First-principles data

* coherent epitaxial W layer on clean MgO(100), 3 monolayers: r2SCAN+rVV10 work function (WF) 4.39 eV, nearest-neighbour distance between first-layer atoms and substrate O atoms 2.25 Å, Bader charge q per atom, first atomic layer -0.11 e, magnitude of the topmost atomic layer's Hirshfeld magnetic moment per atom (spin only) 0.00 μ_B, ε_d − E_F (top layer) -0.03 eV
* H3PO4-promoted Si–N hydrolysis of the silicon nitride model cluster Si(NH2)3-NHSiH3 in water, 3 further explicit waters, etchant at 1 mol/L, associative path: r2SCAN-D4/SMD//B3LYP-D4 (remark: this method missed its lab check; probably overstates the barrier, as another protonated group would leave first; ωB97M-V's Si-N barriers are far below those from measured etch rates) effective activation Gibbs energy at 25 °C (maximum rise above the lowest preceding minimum, reactants and off-path minima included) 75.8 kJ/mol, log₁₀(k_TST/s⁻¹) per bond (25 °C, [etchant] = 1 M) -0.5
* cleavage of the Si–H bond in the SiGe cluster model Si(GeH3)F2-H by aqueous F⁻, 3 further explicit waters, etchant at 1 mol/L, associative path: LC-ωPBE-D3(BJ)/SMD//B3LYP-D4 (remark: this method missed its lab check) Gibbs energy change ΔG for forming the prereaction complex from the separated reactants at 25 °C 46.7 kJ/mol, ΔG of the first intermediate (adduct) vs. separated reactants at 25 °C -5.8 kJ/mol, Gibbs energy of the second transition state relative to the separated reactants (Si-O forms and Si-F breaks, 25 °C) 56.2 kJ/mol, second-intermediate free energy referenced to the free reactants (adduct, 25 °C) 26.7 kJ/mol, free-energy change at 25 °C on going from the isolated reactants to the third transition state (formation of the Si-F bond) 68.0 kJ/mol, ΔG(INT3, adduct) vs. separated reactants at 25 °C 21.0 kJ/mol
* B4 zinc oxide, zinc vacancy (V_Zn), charge 0, spin 1, about Cs symmetry, nucleus: O with 4 Zn at 1.95 to 1.99 Å, 3.02 Å from the atom with the most spin, mean of 2 alike: r2SCAN on HSE06 geometries e²qQ/h for ¹⁷O -0.65 MHz, ∫(ρ↑ − ρ↓) dV over the atom's Voronoi cell 0.044 electrons
* the reaction cyclo[CCHCHCHCH]* → CHCHCHCHC* on C54-TiSi2(111): non-spin-polarized r2SCAN+rVV10//rev-vdW-DF2 in VASP (remark: the same calculation in rev-vdW-DF2 missed its lab check; these minima needn't be the lowest) E_a,fwd (from the adjacent pre-TS minimum) 1.133 eV, intrinsic reverse barrier from the local minimum adjoining the transition state on the product side 0.504 eV
* bare Ru(0001), C atom (in C2H5; bonded to 3 H and C) of reacted EtI (split into C2H5 (on Ru) and I (on Ru)), coverage 0.99 per nm²: RPBE ΔSCF on r2SCAN+rVV10 geometries (remark: not checked against measurements; other products may be lower) core-level C 1s binding-energy shift (relative to C bonded to 3 H and C in gaseous EtI, after adding the adsorbate-free surface's work function) -1.79 eV
* amorphous Ga-Zn oxide (Ga:Zn = 5:1), Ga atom (bonded to 4 O at 1.79 to 1.89 Å) (the lower in coupling of 2 such), defect-free, quenched sample 2: r2SCAN with semicore states (remark: such values missed their lab check; a learned potential made the glass) ⁷¹Ga quadrupolar coupling constant C_Q 11.7 MHz
* 4H-silicon carbide, copper substituting for silicon (Cu_Si), in its lowest form at each charge: HSE06 (remark: a doubtful electronic state; it may have changed its form; not checked against measurements) strain-induced shift in formation energy under +2% in-plane biaxial strain on (001), q = -2, E_F = E_VBM -449 meV
* amorphous InGaZnO4 of low density (5.53 g/cm³), O atom (bonded to 2 Ga and 1 Zn; 3.40 Å from the defect) at interstitial H (charge -1; as a hydroxyl; nearest metals In at 2.5 Å, In at 2.7 Å, Ga at 2.9 Å, In at 3.0 Å and Ga at 3.0 Å): HSE06 on r2SCAN geometries (remark: such values missed their lab check; a learned potential made the glass; it may ionize in a larger cell; metals trap two of the electrons, and in HSE06 such forms are almost never as stable as charge +1) ¹⁷O quadrupolar coupling constant C_Q 5.23 MHz
* the reaction Ta(NH3)I4* → Ta(NH2)(HI)I3* on N-terminated ε-TaN(10-11): harmonic transition-state theory on optB88-vdW//rev-vdW-DF2 (remark: the same calculation in rev-vdW-DF2 missed its lab check on barriers; only an estimate, as no saddle converged) decadic logarithm of the forward rate coefficient in s⁻¹ at 200 °C -5.6, decadic logarithm of the forward rate coefficient in s⁻¹ at 300 °C -2.3, decadic logarithm of the forward rate coefficient in s⁻¹ at 400 °C 0.0, log10 of the reverse rate constant in s⁻¹ at 300 °C 5.8
* TMA adsorbed on F-terminated Si(111) with one F per outermost Si atom, coverage 0.87 per nm², intact: RPA@PBEsol//r2SCAN+rVV10 (remark: not checked against measurements; an idealized termination; counts from the monomer, though the vapour can be largely dimers) adsorption energy, negative when adsorption is favourable -0.27 eV
* OH-terminated α-Al2O3(0001) with 15.3 bridging OH nm⁻², band of the Al-O stretch of OH bonded to two Al (mixed with the bend of OH bonded to two Al; 2 modes per cell) at the reacting site after the step O-H* + O-MoF5* → (O)2MoF4* + HF (earlier: MoF6 binds at O-H and loses F as HF), 1.4 nm² cell: PBEsol (remark: not checked against measurements; the product may have lower forms; less sure, as it couples to atoms that were held; rough, from few k-points) per-cell infrared absorption intensity summed over x and y in the surface plane 210 km/mol
* dissociative ionization of gaseous Ni(CO)(PH3) to Ni(CO)⁺ + PH3 + 2e⁻ by electron impact: B2GP-PLYP-D3(BJ)//ωB97X-D3(BJ) (remark: not checked against measurements; the double hybrid and the other functionals disagree) thermochemical threshold at 0 K 10.36 eV
* the gas-phase reaction Ti(NMe2)2(OH)2 → Ti(NMe2)(OH)2 + NMe2: a collision-limit estimate on PBE0-D3(BJ) (remark: not checked against measurements) log10 k_∞ (s⁻¹), upper bound, 200 °C -12.2, log10 k_∞ (s⁻¹), upper bound, 300 °C -6.7, log10 k_∞ (s⁻¹), upper bound, 400 °C -2.8
* pristine Co(0001), surface Co atom (bonded to 9 Co, and to 2 C of the adsorbate; 0.1 Å above the adsorbate-free surface's top heavy atom; one of 2 alike) beside reacted PhSH (split into C6H5S (on Co) and H (on Co)), coverage 1.19 per nm²: r2SCAN ΔSCF on r2SCAN+rVV10 geometries (remark: its lab check passed, but had no case like this; other products may be lower; about the mean of a spin-split line) Co 2p3/2 binding energy shift relative to the substrate peak -0.05 eV, initial-state part of BE(Co 2p3/2) − BE(substrate Co 2p3/2) -0.09 eV, core-hole screening contribution to the Co 2p3/2 BE shift relative to the substrate signal 0.04 eV
* (114)[1-10] symmetric tilt grain boundary in C11b MoSi2: r2SCAN smallest distance between two Mo atoms 3.12 Å, minimum Mo–Si separation 2.46 Å, smallest distance between two Si atoms 2.28 Å